Simulation summary

Zn6Au6La (Immm, orthorhombic) by DFT (r2SCAN) => shortest Zn–Zn distance 2.59 Å, nearest-neighbour Au–Zn distance 2.68 Å, nearest-neighbour La–Au distance 3.07 Å
KSc2InS4 (P-6m2) by DFT (r2SCAN) => average QTAIM charge of K 0.80 e, average QTAIM charge of Sc 1.88 e, average QTAIM charge of In 0.70 e, average QTAIM charge of S -1.31 e